baddeleyite-type hafnium oxide, Zr_Hf-Nb_Hf pair by r²SCAN → pairing energy for (Nb_Hf–Zr_Hf)^+ from Nb_Hf^+ + Zr_Hf^0 (positive = bound) 0.01 eV, pairing energy for (Nb_Hf–Zr_Hf)^0 from Nb_Hf^0 + Zr_Hf^0 (positive = bound) 0.01 eV, pairing energy for (Nb_Hf–Zr_Hf)^- from Nb_Hf^- + Zr_Hf^0 (positive = bound) 0.03 eV
monosodium phosphoramidate (space group P6_3), point defect C_O, in equilibrium with the host's decomposition products by r²SCAN with HSE06 band edges → energy of formation for net charge +1 with the electron chemical potential at the VBM 0.76 eV, energy of formation for net charge 0 with the electron chemical potential at the VBM 3.12 eV, energy of formation for net charge -1 with the electron chemical potential at the VBM 8.37 eV, energy of formation for net charge -2 with the electron chemical potential at the VBM 13.98 eV
Co-Pt compound Co8Pt3 (space group C2/m), (31-2)-oriented surface, outermost layer Co8Pt3, subsurface Co8Pt3 by r²SCAN → surface energy γ 1.93 J/m^2
4H-SiC (space group P63mc), B on C's site, site 2a at 0 0 0.19, in the growth that favours it most by r²SCAN with HSE06 band edges → energy of formation for net charge +1 with the electron chemical potential at the VBM 2.53 eV, energy of formation for net charge 0 with the electron chemical potential at the VBM 2.03 eV, energy of formation for net charge -1 with the electron chemical potential at the VBM 2.89 eV
MgCd3Te4 (space group P-43m), interstitial H by HSE → charge-state transition level (+/−) referenced to the VBM 1.31 eV, charge-state transition level (+/−) under the CBM 0.69 eV
kappa-alumina, point defect C_O, Wyckoff position 4a at (0.02, 0.82, 0.13), chemical potentials most favourable to the defect by r²SCAN with HSE06 band edges → energy of formation for net charge +4 with the electron chemical potential at the VBM -4.42 eV, energy of formation for net charge +3 with the electron chemical potential at the VBM -2.70 eV, energy of formation for net charge +2 with the electron chemical potential at the VBM -0.37 eV, energy of formation for net charge +1 with the electron chemical potential at the VBM 2.03 eV, energy of formation for net charge -1 with the electron chemical potential at the VBM 7.64 eV, energy of formation for net charge -2 with the electron chemical potential at the VBM 12.06 eV
AgZn3InS5 (space group P1), S vacancy, site 1a at 0.39 0.02 0.99 by r²SCAN with HSE06 band edges (remark: further charges may be stable) → charge-state transition level (2+/0) referenced to the VBM 0.79 eV, charge-state transition level (2+/0) under the CBM 1.61 eV
Fe3N (space group C2221), (010) surface, ending in N over 2 Fe by r²SCAN → direction-averaged surface stress (tensile positive) 1.6 N/m
Ba2InO6Sb (100) (space group Fm-3m), outermost layer InSbO4, subsurface O, from the bulk band edges by r²SCAN → ionization potential 6.04 eV
wurtzite zinc oxide, Ca_i migration, +2 charge state by r²SCAN (remark: In r2SCAN a form with the displaced host atom further from the guest, or the host further rearranged, lies up to 0.3 eV below the lowest compact form; this method missed its lab check) → E_m in the (0 0 1) plane 0.43 eV
geikielite (magnesium titanate) (space group R-3), point defect Al_Mg by HSE (remark: further charges may be stable) → charge-state transition level (+/0) referenced to the VBM 4.43 eV, charge-state transition level (+/0) under the CBM 0.88 eV
CrH6O6Rb3 (01-12) (space group R-3c), outermost layer half a layer of Rb, subsurface H by r²SCAN+U → on-site magnetic moment μ of the outermost Cr atoms 2.48 Bohr magnetons
C5H2N2O6U (space group C2/c) by HSE → computed E_g (1L) 3.82 eV
fergusonite yttrium niobate (space group C2/c), point defect Mg_Y by HSE → charge-state transition level (3+/2+) referenced to the VBM 0.41 eV, charge-state transition level (3+/2+) under the CBM 4.83 eV
Rb2CdCl4 (space group I4/mmm), Li on Cd's site by r²SCAN+rVV10 with HSE06 band edges (remark: further charges may be stable) → photoluminescence linewidth at room temperature for recombination of a conduction-band electron with the defect in charge state 0 0.75 eV
barium praseodymium scandium oxide (BaPr2Sc2O7) (space group P4_2/mnm), point defect V_O, Wyckoff 8j, x = 0.31, y = 0.31, z = 0.29 by r²SCAN with HSE06 band edges (remark: further charges may be stable) → unpaired-spin count for q = +2 0.00, unpaired-spin count for q = +1 1, unpaired-spin count for q = 0 0.00
silver bismuth fluoride (AgBiF4) (space group P4/mmm), (001)-oriented surface, outermost layer half a layer of Ag, subsurface 2 F, from the bulk band edges by HSE → ionization potential 5.95 eV
Cu2ZnGeTe3S (space group Cm), (10-1) surface, ending in Ge over Te2S by r²SCAN+rVV10 → E_vac − E_F 4.60 eV
rutile tin dioxide (space group P4_2/mnm), point defect Cu_i by DD-RSH-CAM → zero-phonon line (ZPL) for electron capture at q = +3 3.84 eV, relaxation energy E_rel (electron capture, initial charge +3) 1.22 eV, avg. phonon energy (e⁻ capture at q = +3) 68 meV, Huang–Rhys factor S (lower bound, electron capture, q = +3) 18.1, classical electron capture barrier for charge state +3 1.40 eV, emission maximum assuming radiative electron capture by a center of charge +3 2.62 eV
silver magnesium gallium selenide (AgMgGaSe3) (space group Cm), point defect Si_Ga, at the chemical potential limit most favorable to the defect by r²SCAN+rVV10 with HSE06 band edges (remark: further charges may be stable) → defect formation energy E^f for a mid-gap Fermi level 0.89 eV
Ba2AgAl (space group R3m) by r²SCAN+rVV10 → magnetic polarization J 0.014 T, spin polarization ratio at the Fermi level 56 %
ErZnAl (space group P63/mmc), (10-10) surface, ending in ZnAl over 2 Er by r²SCAN → direction-averaged surface stress (tensile positive) 2.3 N/m
In2Sn2S5 (space group C2/m) by r²SCAN+rVV10 → computed minimum vertical gap between the valence and conduction bands 0.31 eV, computed band gap with SOC 0.29 eV
hexagonal-diamond germanium, point defect In_Ge, at the chemical potential limit most favorable to the defect by r²SCAN with HSE06 band edges → defect formation energy E^f for a mid-gap Fermi level 0.40 eV